| Crystal | Space group | Functional | Result |
|---|---|---|---|
| AgBaCl<sub>4</sub>Cs | P2<sub>1</sub>/m | r2SCAN+rVV10 | m<sub>e</sub>* 0.49 m₀ |
| C<sub>7</sub>H<sub>6</sub>N<sub>2</sub>S<sub>3</sub> | P2<sub>1</sub>/c | r2SCAN+rVV10 | energy above the convex hull 179 meV atom⁻¹; cohesive energy E<sub>c</sub> 4.83 eV per atom; calculated density 1.71 g/cc |
| In3O3(PO4) | R3m | DFT (r2SCAN) | bulk modulus 120 GPa |
| Cr<sub>2</sub>Na<sub>2</sub>Te<sub>6</sub>V | C2/m | r2SCAN+rVV10 | first-neighbor distance r(Cr–Te) 2.74 Å; first-neighbor distance r(V–Te) 2.75 Å; first-neighbor distance r(Na–Te) 3.17 Å |